## TiFe4Zn (space group F-43m), neutral Ti antisite on the Fe site (Ti_Fe), 24-atom cell, from the pure elements
PET-OMat-S (machine-learned potential) results
defect formation energy: 0.5 eV

## SrLaCuSe3 (space group P-1), neutral Cu vacancy, 36-atom cell, from the pure elements
DFT (r2SCAN) results
defect formation energy: 0.6 eV

## NaInGe (space group F-43m), neutral Ge interstitial (Ge_i), 24-atom cell, from the pure elements
r2SCAN+SOC results
defect formation energy: 2.3 eV

## YRh4Si2 (space group P42/mnm), neutral Si vacancy defect (Vac_Si), 28-atom cell, from the pure elements
DFT (r2SCAN) results
defect formation energy: 3.6 eV

## Ge4Bi3InTe10 (space group Pm), neutral Ge vacancy defect (Vac_Ge) (site 3 of 4), 36-atom cell, from the pure elements
rVV10 results
defect formation energy: 1.2 eV

## Mg3Ag4Al (space group R-3m), neutral Ag vacancy defect (Vac_Ag) (14-fold site), 32-atom cell, from the pure elements
r2SCAN+D3(BJ)-ATM results
defect formation energy: 0.8 eV

## Zr2TiS6, neutral S vacancy (next to 2 Ti and 1 Zr) in a sheet, 27-atom cell, from the pure elements
SevenNet-l3i5 (machine-learned potential) results
defect formation energy: 1.4 eV

## Ca5P3H (space group P63/mcm), neutral Ca vacancy defect (Vac_Ca) (5-fold site), 36-atom cell, from the pure elements
DFT (r2SCAN) results
defect formation energy: 4.0 eV

## Cu2TeCl6, neutral Te vacancy defect (Vac_Te) in a sheet, 36-atom cell, from the pure elements
DFT (PBEsol) results
defect formation energy: 1.0 eV

## Ni3AuIn2 (space group P-6m2), neutral In antisite on the Ni site (In_Ni), 36-atom cell, from the pure elements
TM results
remark: doubtful: it includes the strain energy of another functional's geometry
defect formation energy: 0.3 eV

## Ba9SrCa2 (space group P4/mmm), neutral Ca antisite on the Ba site (Ca_Ba) (site 1 of 4), 24-atom cell, from the pure elements
DFT (r2SCAN) results
defect formation energy: 0.2 eV

## SrMg6Zn4 (space group P-6m2), neutral Zn vacancy defect (Vac_Zn) (9-fold site), 33-atom cell, from the pure elements
PET-OMAD-S (machine-learned potential) results
defect formation energy: 0.6 eV

## ordered CdSe0.75Te0.25 (space group P3m1), neutral Cd interstitial (Cd_i), 48-atom cell, from the pure elements
DFT (r2SCAN) results
defect formation energy: 1.7 eV

## Ni6BSi2 (space group P31m), neutral B antisite on the Ni site (B_Ni) (12-fold site), 27-atom cell, from the pure elements
SevenNet-l3i5 (machine-learned potential) results
defect formation energy: 1.5 eV

## RhCo2Pt (space group P4/mmm), neutral Pt vacancy defect (Vac_Pt), 32-atom cell, from the pure elements
DFT (PBEsol) results
defect formation energy: 2.6 eV

## Hf3Ru2Ir (space group P4/mmm), neutral Hf vacancy (next to 8 Ru), 24-atom cell, from the pure elements
hybrid DFT (HSE06) results
remark: doubtful: it includes the strain energy of another functional's geometry
defect formation energy: 3.3 eV

## Sr6AuN (space group C2/m), neutral Sr vacancy defect (Vac_Sr) (9-fold site), 32-atom cell, from the pure elements
SOGGA results
remark: doubtful: it includes the strain energy of another functional's geometry
defect formation energy: 1.4 eV

## La3Co2Sn7 (space group P2/m), neutral Sn vacancy defect (Vac_Sn) (site 1 of 4), 24-atom cell, from the pure elements
DFT (LDA) results
remark: doubtful: it includes the strain energy of another functional's geometry
defect formation energy: 1.5 eV

## ordered Zr0.5Ti0.5N (space group P-3m1), neutral Ti antisite on the Zr site (Ti_Zr), 32-atom cell, from the pure elements
DFT (PBEsol) results
defect formation energy: 0.1 eV

## ScTl2InBr6 (space group R3), neutral Sc antisite on the Tl site (Sc_Tl) (site 2 of 2), 30-atom cell, from the pure elements
hybrid DFT (HSE06) results
remark: doubtful: it includes the strain energy of another functional's geometry
defect formation energy: 0.0 eV

## TaPt6Al (space group P4/mmm), neutral Al-on-Pt antisite (next to 8 Pt and 4 Ta), 32-atom cell, from the pure elements
DFT (r2SCAN) results
defect formation energy: 0.5 eV

## RaSnF6 (space group R-3), neutral Li at an interstitial site (Li_i), 24-atom cell, from the pure elements
rev-vdW-DF2 results
remark: doubtful: it includes the strain energy of another functional's geometry
defect formation energy: -1.1 eV

## Mg3Ni2Ga (space group Fd-3m), neutral Mg antisite on the Ni site (Mg_Ni), 24-atom cell, from the pure elements
DFT (PBEsol) results
defect formation energy: 1.2 eV

## ordered In0.4Al0.6P (space group Cm), neutral Al vacancy defect (Vac_Al) (site 1 of 3), 30-atom cell, from the pure elements
SevenNet-0 (machine-learned potential) results
defect formation energy: 2.7 eV